First-principles data

At the HSE06 hybrid DFT level, an N vacancy near the interface of pseudomorphic Al0.5Ga0.5N on GaN(0001) (3.5 Å into the Al0.5Ga0.5N from interface 1, the Ga face, (0001), of GaN against Al0.5Ga0.5N, at a site bonded to 2 Al + 2 Ga) (remark: one site in one model; this method missed its lab check) shows an isotropic 69Ga hyperfine splitting constant of the atom bearing the most spin density, in the +2 charge state of 106.5 MHz.
According to HSE06 hybrid DFT, an In vacancy near the interface of pseudomorphic In0.5Ga0.5As on InP(001) (d = 2.2 Å from interface 1 into In0.5Ga0.5As, NN: 4 As) (remark: one site in one model; the defect moves or rebonds away from this site; this method missed its lab check) has an isotropic 69Ga hyperfine splitting constant of the atom bearing the most spin density, in the 0 charge state of 2043.4 MHz.